ZrBrCl [R3m], sheet, 2 layers by BEEF-vdW (remark: doubtful) => valence band maximum below the vacuum level 4.48 eV
S5Se3Sn2V2 [Pm], chlorine dopant on a selenium site (Cl_Se) (site 2 of 3), sublattice concentration 1/6 by HSE06+D3(BJ) => total spin magnetic moment of the cell 5 Bohr magnetons, largest local magnetic moment (spin contribution) 1.560 Bohr magnetons
CrMo2N4Ru [P-3m1], chlorine dopant on a nitrogen site (ClN) (next to 3 Mo and 3 Ru), sublattice concentration 1/16 by PBEsol+DMFT => long-time d-shell moment in the paramagnet (maximum over sites) 1.724 Bohr magnetons, largest instantaneous d-shell magnetic moment 2.457 Bohr magnetons
CuNiSr2(11-20) [R3m], film thickness 6.2 Å by HISS => mean density of states in a window of roughly ±0.2 eV centred on EF 0.682 states/eV per atom
AgLaYZn(110) [P4mm], film thickness 10.2 Å by HISS+SOC => theoretical bandgap energy 0.00 eV
Mg5Al9 [R-3m], Si substituting for Al (site 1 of 3), 1 in 36 by DFT-LDA (remark: doubtful: it includes the strain energy of another functional's geometry) => substitutional energy 0.31 eV
Nb2MoCo [Fm-3m], (110) surface, 8.8 Å film by HSE06 hybrid DFT (remark: doubtful: it includes the strain energy of another functional's geometry) => surface formation energy 2.64 J/m²
La2Pt3GaSi4 [C222], Sr substituting for La, 1 in 6 by HSE06 hybrid DFT => substitutional energy 1.48 eV
Hf3O8Sn [P2], tantalum dopant on a hafnium site (TaHf) (site 1 of 3), sublattice concentration 1/6 by r2SCAN meta-GGA => lattice parameter a 4.875 Å, b lattice parameter 5.748 Å, lattice constant c 5.243 Å, doped-site bond distance d_avg, averaged over the 6 nearest neighbours 2.014 Å, change in average atomic volume 0.701 %
NbS2 [R3m], sheet, 4 layers by r2SCAN meta-GGA => mean density of states in a window of roughly ±0.2 eV centred on EF 0.654 states/eV per atom
HfSb [P213] by mBEEF => E_f -0.62 eV per atom
Au2PRbSe4 [I222] by GGA-PBEsol => volume 27.9 Å³ per atom